Computed values

NH2 adsorbed on Mo(110) precovered with 1.1 C6H6 per nm² (1.75 nm² cell) was studied in rev-vdW-DF2, where its shortest bond from adsorbate N to surface Mo equals 2.18 Å and its N-H bond length within the adsorbate equals 1.02 Å. Mo(NtBu)2(NMe2)2 adsorbed on bare β-Mo2N(001) (coverage 0.69 per nm², intact) was studied in vdW-DF2 (remark: the surface is metastable, as it has a lower form), where its shortest bond from adsorbate N to surface Mo equals 2.06 Å.